GGA-PBE predicts that NaV2S4 (P2/m) has a ΔEf of -0.98 eV/atom.
GGA-PBE gives GaAlWO6 (P-42_1m) ((001) in-plane biaxial strain of +1%) a strain energy of 1.897 meV atom⁻¹ and a mean in-plane stress (negative in compression) of 3.513 GPa.
GGA-PBE predicts that Si2GeO6 (C222) has a mean atomic volume of 14.9 Å^3/atom.
PBEsol+D3(BJ) gives orthorhombic CaCl2 (Pnnm) a hole eff. mass (directional harmonic avg.) of 1.146 m0.
GGA-PBEsol predicts that ordered Sn0.25Ge0.25Si0.5O2 (Cmm2) ((100) in-plane biaxial strain of +0.8%) has an a of 6.120 Å, a b lattice parameter of 6.326 Å, a unit cell dimension c of 5.820 Å, a mass density of 5.535 g/cm^3, an average nearest-neighbor distance ⟨dNN⟩ of 1.825 Å and a shortest bond length from Sn to its first coordination sphere of 2.023 Å.
PBE0@PBE gives Mg3H4O5 (P-3m1) (-2% uniaxial deformation along [1-100]) a theoretical min. direct gap of 6.819 eV.
GGA-PBEsol gives Mg10InPb (P-62m) a mean atomic volume of 22.9 Å^3/atom.
LDA predicts that TlLiI2 (P4/mmm) (remark: without LO-TO splitting) has an ω_max(Γ) of 168 1/cm.
PBE+D3(BJ) gives ordered ZnGe0.5Si0.5N2 (Pc) a theoretical min. direct gap of 2.757 eV.
r²SCAN predicts that ordered Cd0.75Zn0.25Te0.5Se0.5 (Amm2) (-3.6% uniaxial deformation along [001]) has a mean atomic volume of 30.1 Å^3/atom.
GGA-PBE gives Ca2AuN (Fm-3m) (at 7.5 GPa) (remark: doubtful: the gap is so narrow that the bands may be inverted) an electron effective mass m* of 0.13 m0.
SCAN gives SrAlSnH (P3m1) an electron effective mass m* of 0.27 m0.
SevenNet-0 (machine-learned potential) gives ordered Cd2Ge0.5Si0.5O4 (I-4) a frequency of the lowest Γ-point optical mode (negative values denote imaginary frequencies) of 54.48 1/cm.
GGA-PBEsol predicts that LaNbSe4 (P-4m2) has a density of states within about 0.2 eV of the Fermi energy of 0.293 states/eV per atom.
PBE+D3 gives Al3AsSb2 (Imm2) a hole eff. mass (directional harmonic avg.) of 0.175 m0.
GGA-PBEsol gives FeAsCl (Pmn2_1) (at a pressure of 2.5 GPa) a frequency of the lowest Γ-point optical mode (negative values denote imaginary frequencies) of 132.0 1/cm.